{"formula": "cubic AlLaO3", "sg": "Pm-3m", "case": "uniaxial strain ∥ [111]: -4.5%, transverse dimensions constant", "xc": "DFT (PBEsol)", "mean nearest-neighbor separation [angstrom]": 2.009, "shortest Al–X distance (X in the first shell) [angstrom]": 1.862, "longest Al–neighbour distance in the first coordination sphere [angstrom]": 1.862}
{"formula": "Ti2HfO6", "sg": "C2", "case": "+3% shear deformation between [010] and [100]", "xc": "DFT (PBEsol)", "mean nearest-neighbor separation [angstrom]": 1.821, "shortest O–X distance (X in the first shell) [angstrom]": 1.802, "longest O–neighbour distance in the first coordination sphere [angstrom]": 1.949}
{"formula": "InSb", "case": "uniaxial strain ∥ [111]: +1.6%, transverse dimensions constant", "xc": "DFT (PBEsol)", "mean nearest-neighbor separation [angstrom]": 2.836, "shortest In–X distance (X in the first shell) [angstrom]": 2.836, "longest In–neighbour distance in the first coordination sphere [angstrom]": 2.850}
{"formula": "Ti2CaSrO6", "sg": "I-42m", "case": "-4.5% biaxial strain in (001), no Poisson relaxation", "xc": "DFT (PBEsol)", "mean nearest-neighbor separation [angstrom]": 1.998, "shortest O–X distance (X in the first shell) [angstrom]": 1.882, "longest O–neighbour distance in the first coordination sphere [angstrom]": 1.952}
{"formula": "VNbZnCdO7", "sg": "P1", "case": "-3% biaxial strain in (001), no Poisson relaxation", "xc": "DFT (PBE)", "mean nearest-neighbor separation [angstrom]": 1.814, "shortest Nb–X distance (X in the first shell) [angstrom]": 1.834, "longest Nb–neighbour distance in the first coordination sphere [angstrom]": 1.934}
{"formula": "TaNb3N4", "sg": "Pm", "case": "+1% uniaxial strain along [010], other dimensions held", "xc": "DFT (PBE)", "mean nearest-neighbor separation [angstrom]": 2.056, "shortest Ta–X distance (X in the first shell) [angstrom]": 2.103, "longest Ta–neighbour distance in the first coordination sphere [angstrom]": 2.131}
{"formula": "HfSSe", "case": "sheet, -0.5% biaxial strain in its plane", "xc": "DFT (PBEsol)", "mean nearest-neighbor separation [angstrom]": 2.564, "distance between the outermost atomic planes [angstrom]": 3.027, "shortest S–X distance (X in the first shell) [angstrom]": 2.520, "longest S–neighbour distance in the first coordination sphere [angstrom]": 2.520}
{"formula": "sinoite (Si2N2O)", "case": "+1.5% shear deformation between [001] and [100]", "xc": "DFT (PBE)", "mean nearest-neighbor separation [angstrom]": 1.677, "shortest O–X distance (X in the first shell) [angstrom]": 1.639, "longest O–neighbour distance in the first coordination sphere [angstrom]": 1.640}
{"formula": "Sn3SSe2", "sg": "P-3m1", "case": "in the Pb3SSe2 lattice", "xc": "DFT (PBE)", "mean nearest-neighbor separation [angstrom]": 3.061, "⟨d_NN⟩ (Sn site, 6-fold coordination) [angstrom]": 3.075}
{"formula": "PbSeO3", "case": "sheet, in-plane ε_xx = ε_yy = -1.5%", "xc": "DFT (PBEsol)", "mean nearest-neighbor separation [angstrom]": 1.829, "distance between the outermost atomic planes [angstrom]": 2.729, "shortest Pb–X distance (X in the first shell) [angstrom]": 2.307, "longest Pb–neighbour distance in the first coordination sphere [angstrom]": 2.600}
{"formula": "In4P3As", "sg": "R3m", "case": "+2% biaxial strain in (0001), no Poisson relaxation", "xc": "DFT (PBEsol)", "mean nearest-neighbor separation [angstrom]": 2.580, "shortest As–X distance (X in the first shell) [angstrom]": 2.635, "longest As–neighbour distance in the first coordination sphere [angstrom]": 2.653}
{"formula": "AgGaS2", "sg": "I-42d", "case": "on the lattice of AgGaSe2", "xc": "DFT (PBEsol)", "mean nearest-neighbor separation [angstrom]": 2.452, "⟨d_NN⟩ (S site, 4-fold coordination) [angstrom]": 2.519}
{"formula": "MnSr2S4", "sg": "I4/mmm", "case": "+3.6% biaxial strain in (001), no Poisson relaxation", "xc": "DFT (PBEsol)", "mean nearest-neighbor separation [angstrom]": 2.530, "shortest Sr–X distance (X in the first shell) [angstrom]": 2.964, "longest Sr–neighbour distance in the first coordination sphere [angstrom]": 3.339}
{"formula": "Ge-IV", "case": "+3% biaxial strain in (110), no Poisson relaxation", "xc": "r2SCAN meta-GGA", "mean nearest-neighbor separation [angstrom]": 2.452, "shortest Ge–X distance (X in the first shell) [angstrom]": 2.451, "longest Ge–neighbour distance in the first coordination sphere [angstrom]": 2.578}
{"formula": "MoB", "sg": "I41/amd", "case": "-3.6% biaxial strain in (110), no Poisson relaxation", "xc": "DFT-LDA", "mean nearest-neighbor separation [angstrom]": 2.012, "shortest B–X distance (X in the first shell) [angstrom]": 1.810, "longest B–neighbour distance in the first coordination sphere [angstrom]": 1.810}
{"formula": "TaHfC2", "sg": "P-6", "case": "on the lattice of TaNbC2", "xc": "r2SCAN meta-GGA", "mean nearest-neighbor separation [angstrom]": 2.185, "mean distance between the Hf site and its first-shell neighbors [angstrom]": 2.288}